DFT results

Task: estimate the DD-PBE0 on HSE06 geometries result for vanadium on the Si site neighboring P on the Si site in 4H-carborundum (4H polytype, charge 0, spin 1, on the quasi-cubic site of Si and the quasi-cubic site of Si, about C1 symmetry, nucleus: Si with 4 C at 1.84 to 1.90 Å, 3.09 Å from the atom with the most spin).
Answer: local spin population from Voronoi analysis 0.010 electrons

Q: What does DD-PBE0 on HSE06 geometries give for Ge on Zr's site next to Nb on Zr's site in monoclinic ZrO2 in P21/c (charge 0, spin 1/2, about C1 symmetry, nucleus: Zr with 7 O at 2.05 to 2.28 Å, 3.65 Å from the atom with the most spin) (remark: this charge is never the stable one)?
A: The local spin population from Voronoi analysis is 0.012 electrons.

Task: estimate the PBEsol on HSE06 geometries result for a nearest-neighbor Ta_Hf–La_Hf pair in HfZrO₄ (hafnium zirconate) in Pc (polar orthorhombic phase, Hf and Zr in alternate (001) planes, charge -1, spin 1/2, about C1 symmetry, nucleus: Zr with 7 O at 2.04 to 2.26 Å, 3.45 Å from the atom with the most spin).
Answer: local spin population from Voronoi analysis 0.028 electrons

Task: estimate the PBEsol on HSE06 geometries result for a nearest-neighbor Mnᵢ–Ga_Si pair in diamond cubic elemental silicon (charge 0, spin 2, about Cs symmetry, nucleus: Si with 4 Si at 2.33 to 2.42 Å and 1 Mn at 2.49 Å, 2.49 Å from the atom with the most spin, mean of 2 alike).
Answer: local spin population from Voronoi analysis 0.074 electrons

Q: What does PBEsol on HSE06 geometries give for a nearest-neighbor Vac_O–Nb_Hf pair in monoclinic hafnium dioxide (charge -1, spin 1, on the O site with 4 Hf at a mean 2.20 Å, about C1 symmetry, nucleus: Hf with 6 O at 2.07 to 2.20 Å, 3.27 Å from the atom with the most spin)?
A: The local spin population from Voronoi analysis is 0.066 electrons.

Task: estimate the DFT-HSE06 result for Mn_Sn in rutile stannic oxide (charge +1, spin 2, about C2v symmetry, nucleus: Mn with 6 O at 1.85 to 2.05 Å, part of the defect and with the most spin).
Answer: local spin population from Voronoi analysis 2.965 electrons, spin-up minus spin-down s occupation in the atom's PAW sphere 0.015 electrons, site-projected net spin of p character (PAW sphere) 0.022 electrons and integrated d spin density inside the atomic PAW sphere 2.927 electrons

Q: What does DD-PBE0 on HSE06 geometries give for a nearest-neighbor Cuᵢ–S_O pair in alpha-quartz silicon dioxide (charge 0, spin 1/2, about C1 symmetry, nucleus: Cu with 2 O at 2.15 to 2.22 Å, 1 S at 2.22 Å and 1 Si at 2.26 Å, part of the defect and with the most spin) (remark: this charge is never the stable one)?
A: The local spin population from Voronoi analysis is 0.298 electrons.

Q: What does DD-PBE0 on HSE06 geometries give for interstitial vanadium (V, which isn't a vacancy) in diamond-cubic Ge in Fd-3m (at the measured lattice, charge +1, spin 2, about Td symmetry, nucleus: Ge with 4 Ge at 2.43 to 2.45 Å, 5.01 Å from the atom with the most spin, mean of 4 alike) (remark: a mean over unlike nuclei or directions)?
A: The local spin population from Voronoi analysis is 0.010 electrons.